Compound & Symmetry & System & Theory & Change of the net moment by a vacancy [μB] \\
\hline
Sc$_6$Ir$_7$Ga$_{16}$ & Fm-3m, #225 & neutral vacancy on the Ga sublattice (V$_\text{Ga}$) & DFT (r2SCAN) & 0.00 \\